| Formula | Symmetry | System | Theory | Remark | Result |
|---|---|---|---|---|---|
| La3V4O12 | P21/m | - | DFT-r2SCAN | - | net magnetization 0.00 Bohr magnetons per atom |
| ZnSiBi2 | I-42d | no spin | r2SCAN+rVV10 | - | volume per atom 30.1 Å³/atom |
| SrFe2O5 | Cmmm | - | r2SCAN+U | - | mass density 5.27 g/cm^3; energy above the lowest-energy combination of other phases 144 meV per atom; density of states at the Fermi energy 0.28 per eV per atom |
| MgCd3Te4 | P-43m | - | r2SCAN+rVV10 | - | volume per atom 34.3 Å³/atom |
| Nb5Co3 | Cmmm | - | DFT-r2SCAN | - | calculated energy gap 0.00 eV |
| CdGaBiSe | P-6m2 | - | r2SCAN+D4 | - | volume per atom 29.4 Å³/atom |
| (100) quadruple perovskite NdCu3Fe4O12 surface | - | - | r2SCAN+U | - | surface energy γ 1.33 J/m2 |
| ReCN | P-6m2 | - | DFT-r2SCAN | - | volume per atom 9.4 Å³/atom |
| HgSc5Cr5F30 | P1 | - | r2SCAN+U | - | heat of formation -3.56 eV/atom |
| GeS | P213 | - | DFT-r2SCAN | - | shear modulus of elasticity 13.4 GPa; modulus of elasticity 34.9 GPa |
| NiCuAuSe | Pmm2 | - | r2SCAN+rVV10 | - | largest local moment 0.95 μ_B; magnetisation μ0M 0.00 T; magnitude of the spin polarization at the Fermi level 0.00 % |
| Hf2V5Ni3 | P-3m1 | - | DFT-r2SCAN | - | volume per atom 14.4 Å³/atom |
| NiPd5Hg4 | P4/mmm | - | DFT-r2SCAN | - | mass density 13.95 g/cm^3; energy above the lowest-energy combination of other phases 37 meV per atom; cohesive energy Ec 2.86 eV/atom; density of states at the Fermi energy 0.37 per eV per atom |
| (110) Rh2WO6 surface | P42/mnm | - | DFT-r2SCAN | - | surface energy γ 1.32 J/m2 |
| Ag2ZnSn | P4/mmm | - | DFT-HSE06 | - | calculated energy gap 0.00 eV |
| LuCrCoSi2 | P4/nmm | - | DFT-r2SCAN | - | heat of formation -0.63 eV/atom |
| (10-11) Y2Fe3Ru surface | R-3m | - | DFT-r2SCAN | - | vacuum work function 2.87 eV |
| CrSi3 | C2/m | - | DFT-r2SCAN | the magnetic order is undecided | net magnetization 0.07 Bohr magnetons per atom |
| CsCr2OsO6 | P312 | - | r2SCAN+U | - | shear modulus of elasticity 25 GPa; modulus of elasticity 65 GPa |
| TlAs | F-43m | - | G0W0 from HSE06 with spin-orbit coupling | - | signed inversion gap at the G0W0 level (negative when bands are inverted) -1.74 eV; G₀W₀ margin of the topological class 0.56 eV; persistent inversion energy in the single-shot GW approximation -0.56 eV |
| Sc2TiSi | P4/nmm | - | DFT-r2SCAN | the magnetic order is undecided | largest local moment 0.68 μ_B; magnetisation μ0M 0.00 T; magnitude of the spin polarization at the Fermi level 0.00 %; FM stabilisation energy against the most favourable competing order -3 meV per magnetic atom |
| ZrSnSiO6 | P21/c | - | r2SCAN+rVV10 | - | net magnetization 0.00 Bohr magnetons per atom |
| Ga5P3Se2S | Pmm2 | - | DFT-r2SCAN | - | shear modulus of elasticity 37 GPa; modulus of elasticity 92 GPa |
| MnWO3(SeO4) | P21/c | - | HSE06+D3 | - | volume per atom 12.7 Å³/atom |
| ZnInMoO4 | Imma | - | r2SCAN+U | - | net magnetization 0.00 Bohr magnetons per atom |
| Mg3CoFe8O16 | I-42d | - | r2SCAN+U | - | shear modulus of elasticity 74 GPa; modulus of elasticity 195 GPa |
| Ca3LaGaSb4 | Cmc21 | - | DFT-r2SCAN | - | calculated energy gap 0.00 eV |
| boron subarsenide (B6As) | Cmcm | - | r2SCAN+rVV10 | - | volume per atom 9.2 Å³/atom |
| (001) Li2La2Ge3 surface | Cmcm | - | DFT-r2SCAN | - | vacuum work function 3.59 eV |
| Fe2SeS2 | Pmmn | - | r2SCAN+rVV10 | - | net magnetization 0.00 Bohr magnetons per atom |
| BST50 (BaSrTi2O6) | P4/mmm | - | B3LYP | - | net magnetization 0.00 Bohr magnetons per atom |
| SrMnGeO5 | P212121 | - | r2SCAN+U | - | mass density 4.50 g/cm^3; energy above the lowest-energy combination of other phases 221 meV per atom |